Simulation summary

| formula | functional | remark | result |
|---|---|---|---|
| a-Hf₀.₅₄Ti₀.₄₆O₂ | r2SCAN+rVV10 | a learned potential made the glass | vibrational specific heat (harmonic, T = 500 K) 0.440 kJ/(kg K); vibrational specific heat (harmonic, T = 600 K) 0.456 kJ/(kg K) |
| a-Zn₀.₇₆In₀.₂₄O₁.₁₂ | r2SCAN+rVV10 | a learned potential made the glass | vibrational specific heat (harmonic, T = 500 K) 0.510 kJ/(kg K); vibrational specific heat (harmonic, T = 600 K) 0.523 kJ/(kg K) |
| a-Se₆₃Sb₂₃Ge₁₄ | r2SCAN+rVV10 | a learned potential made the glass | vibrational specific heat (harmonic, T = 500 K) 0.279 kJ/(kg K); vibrational specific heat (harmonic, T = 600 K) 0.280 kJ/(kg K) |
| amorphous Ta40Ba31Ti17Ge12 oxide | r2SCAN+rVV10 | a learned potential made the glass | vibrational specific heat (harmonic, T = 100 K) 0.161 kJ/(kg K); vibrational specific heat (harmonic, T = 150 K) 0.225 kJ/(kg K); vibrational specific heat (harmonic, T = 200 K) 0.274 kJ/(kg K); vibrational specific heat (harmonic, T = 250 K) 0.310 kJ/(kg K); vibrational specific heat (harmonic, T = 300 K) 0.338 kJ/(kg K); vibrational specific heat (harmonic, T = 400 K) 0.374 kJ/(kg K) |
| a-Ge₄₄Te₂₃Si₂₁Se₁₂ | r2SCAN+rVV10 | a learned potential made the glass | vibrational specific heat (harmonic, T = 500 K) 0.316 kJ/(kg K); vibrational specific heat (harmonic, T = 600 K) 0.318 kJ/(kg K) |
| amorphous Nb₂O₅-doped TiO₂ (17 mol% Nb₂O₅) | r2SCAN+rVV10 | a learned potential made the glass | vibrational specific heat (harmonic, T = 500 K) 0.722 kJ/(kg K); vibrational specific heat (harmonic, T = 600 K) 0.750 kJ/(kg K) |
| a-Al₂O₃-ZrO₂-SiO₂-Li₂O (16.8 mol% ZrO₂, 15.1 mol% SiO₂ and 6.7 mol% Li₂O, balance Al₂O₃) | r2SCAN+rVV10 | a learned potential made the glass | vibrational specific heat (harmonic, T = 100 K) 0.222 kJ/(kg K); vibrational specific heat (harmonic, T = 150 K) 0.383 kJ/(kg K); vibrational specific heat (harmonic, T = 200 K) 0.524 kJ/(kg K); vibrational specific heat (harmonic, T = 250 K) 0.639 kJ/(kg K); vibrational specific heat (harmonic, T = 300 K) 0.729 kJ/(kg K); vibrational specific heat (harmonic, T = 400 K) 0.855 kJ/(kg K) |
| Ti₅₆Co₄₄ metallic glass | r2SCAN | a learned potential made the glass | vibrational specific heat (harmonic, T = 500 K) 0.460 kJ/(kg K); vibrational specific heat (harmonic, T = 600 K) 0.464 kJ/(kg K) |
| amorphous Nb₂O₅/La₂O₃-doped HfO₂ (9.8 mol% Nb₂O₅ and 5.8 mol% La₂O₃) | r2SCAN+rVV10 | a learned potential made the glass | vibrational specific heat (harmonic, T = 500 K) 0.352 kJ/(kg K); vibrational specific heat (harmonic, T = 600 K) 0.363 kJ/(kg K) |
| Cu₆₉Hf₃₁ metallic glass | r2SCAN | a learned potential made the glass | vibrational specific heat (harmonic, T = 100 K) 0.175 kJ/(kg K); vibrational specific heat (harmonic, T = 150 K) 0.211 kJ/(kg K); vibrational specific heat (harmonic, T = 200 K) 0.227 kJ/(kg K); vibrational specific heat (harmonic, T = 250 K) 0.235 kJ/(kg K); vibrational specific heat (harmonic, T = 300 K) 0.240 kJ/(kg K); vibrational specific heat (harmonic, T = 400 K) 0.245 kJ/(kg K) |
| a-Hf₀.₉₃Al₀.₀₇O₁.₁₇N₀.₅₃ | r2SCAN+rVV10 | a learned potential made the glass | vibrational specific heat (harmonic, T = 500 K) 0.309 kJ/(kg K); vibrational specific heat (harmonic, T = 600 K) 0.320 kJ/(kg K) |
| amorphous SiO₂/WO₃/Al₂O₃-doped SnO₂ (10.5 mol% SiO₂, 7.3 mol% WO₃ and 4.7 mol% Al₂O₃) | r2SCAN+rVV10 | a learned potential made the glass | vibrational specific heat (harmonic, T = 500 K) 0.475 kJ/(kg K); vibrational specific heat (harmonic, T = 600 K) 0.494 kJ/(kg K) |
| Fe₇₂Nb₁₁Si₉B₈ metallic glass | r2SCAN | a learned potential made the glass | vibrational specific heat (harmonic, T = 100 K) 0.228 kJ/(kg K); vibrational specific heat (harmonic, T = 150 K) 0.317 kJ/(kg K); vibrational specific heat (harmonic, T = 200 K) 0.367 kJ/(kg K); vibrational specific heat (harmonic, T = 250 K) 0.397 kJ/(kg K); vibrational specific heat (harmonic, T = 300 K) 0.415 kJ/(kg K); vibrational specific heat (harmonic, T = 400 K) 0.436 kJ/(kg K) |
| a-Zn₀.₅₃In₀.₄₇O₁.₂₃₅ | r2SCAN+rVV10 | a learned potential made the glass | vibrational specific heat (harmonic, T = 100 K) 0.195 kJ/(kg K); vibrational specific heat (harmonic, T = 150 K) 0.277 kJ/(kg K); vibrational specific heat (harmonic, T = 200 K) 0.339 kJ/(kg K); vibrational specific heat (harmonic, T = 250 K) 0.383 kJ/(kg K); vibrational specific heat (harmonic, T = 300 K) 0.414 kJ/(kg K); vibrational specific heat (harmonic, T = 400 K) 0.452 kJ/(kg K) |
| a-Ta₀.₅₃Nb₀.₄₇O₂.₅ | r2SCAN+rVV10 | a learned potential made the glass; the cells have voids | vibrational specific heat (harmonic, T = 100 K) 0.154 kJ/(kg K); vibrational specific heat (harmonic, T = 150 K) 0.227 kJ/(kg K); vibrational specific heat (harmonic, T = 200 K) 0.284 kJ/(kg K); vibrational specific heat (harmonic, T = 250 K) 0.327 kJ/(kg K); vibrational specific heat (harmonic, T = 300 K) 0.359 kJ/(kg K); vibrational specific heat (harmonic, T = 400 K) 0.402 kJ/(kg K) |
| amorphous Ge18Se48Te34 | r2SCAN+rVV10 | a learned potential made the glass | vibrational specific heat (harmonic, T = 500 K) 0.260 kJ/(kg K); vibrational specific heat (harmonic, T = 600 K) 0.261 kJ/(kg K) |
| a-Se₅₅Ge₃₁Sb₁₄ | r2SCAN+rVV10 | a learned potential made the glass | vibrational specific heat (harmonic, T = 500 K) 0.295 kJ/(kg K); vibrational specific heat (harmonic, T = 600 K) 0.297 kJ/(kg K) |
| amorphous Sn67Al33 oxide | r2SCAN+rVV10 | a learned potential made the glass | vibrational specific heat (harmonic, T = 100 K) 0.159 kJ/(kg K); vibrational specific heat (harmonic, T = 150 K) 0.252 kJ/(kg K); vibrational specific heat (harmonic, T = 200 K) 0.328 kJ/(kg K); vibrational specific heat (harmonic, T = 250 K) 0.388 kJ/(kg K); vibrational specific heat (harmonic, T = 300 K) 0.433 kJ/(kg K); vibrational specific heat (harmonic, T = 400 K) 0.491 kJ/(kg K) |
| a-La₂O₃-SiO₂-ZrO₂ (25.8 mol% La₂O₃ and 23.9 mol% ZrO₂, balance SiO₂) | r2SCAN+rVV10 | a learned potential made the glass | vibrational specific heat (harmonic, T = 500 K) 0.526 kJ/(kg K); vibrational specific heat (harmonic, T = 600 K) 0.547 kJ/(kg K) |
| a-Hf₀.₅₇La₀.₄₃O₀.₉₁N₀.₅₈ | r2SCAN+rVV10 | a learned potential made the glass | vibrational specific heat (harmonic, T = 100 K) 0.131 kJ/(kg K); vibrational specific heat (harmonic, T = 150 K) 0.183 kJ/(kg K); vibrational specific heat (harmonic, T = 200 K) 0.222 kJ/(kg K); vibrational specific heat (harmonic, T = 250 K) 0.250 kJ/(kg K); vibrational specific heat (harmonic, T = 300 K) 0.270 kJ/(kg K); vibrational specific heat (harmonic, T = 400 K) 0.295 kJ/(kg K) |
| a-ZrO₂-Nb₂O₅-TiO₂ (21.2 mol% Nb₂O₅ and 18.2 mol% TiO₂, balance ZrO₂) | r2SCAN+rVV10 | a learned potential made the glass | vibrational specific heat (harmonic, T = 500 K) 0.584 kJ/(kg K); vibrational specific heat (harmonic, T = 600 K) 0.604 kJ/(kg K) |
| a-Al₂O₃-B₂O₃-GeO₂-TiO₂ (26.4 mol% GeO₂, 18.2 mol% B₂O₃ and 8.3 mol% TiO₂, balance Al₂O₃) | r2SCAN+rVV10 | a learned potential made the glass | vibrational specific heat (harmonic, T = 500 K) 0.917 kJ/(kg K); vibrational specific heat (harmonic, T = 600 K) 0.970 kJ/(kg K) |
| a-B₂O₃-Al₂O₃-P₂O₅-SiO₂ (26.6 mol% Al₂O₃, 16.5 mol% SiO₂ and 12.8 mol% P₂O₅, balance B₂O₃) | r2SCAN+rVV10 | a learned potential made the glass | vibrational specific heat (harmonic, T = 100 K) 0.296 kJ/(kg K); vibrational specific heat (harmonic, T = 150 K) 0.451 kJ/(kg K); vibrational specific heat (harmonic, T = 200 K) 0.588 kJ/(kg K); vibrational specific heat (harmonic, T = 250 K) 0.706 kJ/(kg K); vibrational specific heat (harmonic, T = 300 K) 0.807 kJ/(kg K); vibrational specific heat (harmonic, T = 400 K) 0.965 kJ/(kg K) |
| a-Te₄₄Sb₃₉Ge₁₇ | r2SCAN+rVV10 | a learned potential made the glass | vibrational specific heat (harmonic, T = 100 K) 0.176 kJ/(kg K); vibrational specific heat (harmonic, T = 150 K) 0.196 kJ/(kg K); vibrational specific heat (harmonic, T = 200 K) 0.204 kJ/(kg K); vibrational specific heat (harmonic, T = 250 K) 0.208 kJ/(kg K); vibrational specific heat (harmonic, T = 300 K) 0.210 kJ/(kg K); vibrational specific heat (harmonic, T = 400 K) 0.212 kJ/(kg K) |
| amorphous Fe83B12Co5 | r2SCAN | a learned potential made the glass | vibrational specific heat (harmonic, T = 100 K) 0.235 kJ/(kg K); vibrational specific heat (harmonic, T = 150 K) 0.330 kJ/(kg K); vibrational specific heat (harmonic, T = 200 K) 0.383 kJ/(kg K); vibrational specific heat (harmonic, T = 250 K) 0.416 kJ/(kg K); vibrational specific heat (harmonic, T = 300 K) 0.436 kJ/(kg K); vibrational specific heat (harmonic, T = 400 K) 0.460 kJ/(kg K) |
| a-Te₄₆Se₂₉Ge₁₅As₁₀ | r2SCAN+rVV10 | a learned potential made the glass | vibrational specific heat (harmonic, T = 100 K) 0.188 kJ/(kg K); vibrational specific heat (harmonic, T = 150 K) 0.216 kJ/(kg K); vibrational specific heat (harmonic, T = 200 K) 0.229 kJ/(kg K); vibrational specific heat (harmonic, T = 250 K) 0.236 kJ/(kg K); vibrational specific heat (harmonic, T = 300 K) 0.240 kJ/(kg K); vibrational specific heat (harmonic, T = 400 K) 0.244 kJ/(kg K) |
| a-ZrO₂-Bi₂O₃-TiO₂ (22.7 mol% Bi₂O₃ and 16 mol% TiO₂, balance ZrO₂) | r2SCAN+rVV10 | a learned potential made the glass | vibrational specific heat (harmonic, T = 100 K) 0.157 kJ/(kg K); vibrational specific heat (harmonic, T = 150 K) 0.229 kJ/(kg K); vibrational specific heat (harmonic, T = 200 K) 0.283 kJ/(kg K); vibrational specific heat (harmonic, T = 250 K) 0.322 kJ/(kg K); vibrational specific heat (harmonic, T = 300 K) 0.349 kJ/(kg K); vibrational specific heat (harmonic, T = 400 K) 0.384 kJ/(kg K) |
| a-C₀.₅₁H₀.₄₉ (1.513 g/cm3) | r2SCAN+rVV10 | a learned potential made the glass | vibrational specific heat (harmonic, T = 100 K) 0.339 kJ/(kg K); vibrational specific heat (harmonic, T = 150 K) 0.547 kJ/(kg K); vibrational specific heat (harmonic, T = 200 K) 0.748 kJ/(kg K); vibrational specific heat (harmonic, T = 250 K) 0.949 kJ/(kg K); vibrational specific heat (harmonic, T = 300 K) 1.15 kJ/(kg K); vibrational specific heat (harmonic, T = 400 K) 1.54 kJ/(kg K) |
| a-ZnO-Ga₂O₃ (25 mol% Ga₂O₃, balance ZnO) | r2SCAN+rVV10 | a learned potential made the glass | vibrational specific heat (harmonic, T = 500 K) 0.574 kJ/(kg K); vibrational specific heat (harmonic, T = 600 K) 0.591 kJ/(kg K) |
| a-Ga₂O₃-SiO₂ (26.1 mol% SiO₂, balance Ga₂O₃) | r2SCAN+rVV10 | a learned potential made the glass | vibrational specific heat (harmonic, T = 100 K) 0.208 kJ/(kg K); vibrational specific heat (harmonic, T = 150 K) 0.314 kJ/(kg K); vibrational specific heat (harmonic, T = 200 K) 0.399 kJ/(kg K); vibrational specific heat (harmonic, T = 250 K) 0.465 kJ/(kg K); vibrational specific heat (harmonic, T = 300 K) 0.516 kJ/(kg K); vibrational specific heat (harmonic, T = 400 K) 0.584 kJ/(kg K) |
| Fe₈₂B₁₂Ga₆ metallic glass | r2SCAN | a learned potential made the glass | vibrational specific heat (harmonic, T = 500 K) 0.464 kJ/(kg K); vibrational specific heat (harmonic, T = 600 K) 0.471 kJ/(kg K) |
| Ta₇₃Ni₂₇ metallic glass | r2SCAN | a learned potential made the glass; some cells are partly ordered | vibrational specific heat (harmonic, T = 100 K) 0.121 kJ/(kg K); vibrational specific heat (harmonic, T = 150 K) 0.143 kJ/(kg K); vibrational specific heat (harmonic, T = 200 K) 0.153 kJ/(kg K); vibrational specific heat (harmonic, T = 250 K) 0.159 kJ/(kg K); vibrational specific heat (harmonic, T = 300 K) 0.161 kJ/(kg K); vibrational specific heat (harmonic, T = 400 K) 0.165 kJ/(kg K) |